r2SCAN+D3(BJ)-ATM+SOC gives an atomically thin sheet of TaTe3 in P21/m, no. 11 (1-layer) a vacuum work function of 4.4 eV.
r²SCAN gives Al substituting for Fe in a sheet of Fe2Ga2S5 (1 in 8) (remark: not the ground state; doubtful) a vacuum work function of 4.1 eV.
GGA-PBEsol predicts that the (0001) surface of C40 TiSi2 in P6222 (6.5 Å film) has a vacuum work function of 3.8 eV. In the lab, TiSi2 (Fddd) shows a work function of 3.95 eV.
GGA-PBEsol predicts that the (100) surface of Hf3NbCN2 in I4mm (9.0 Å film) has a vacuum work function of 3.1 eV.